Calculated properties

Crystal	Space group	System	Functional	Remark	Direction-averaged hole mass mh (harmonic mean) [mₑ]
triclinic C6H5IN2	P-1	under 4 GPa pressure	HSE06+D3	doubtful	4.078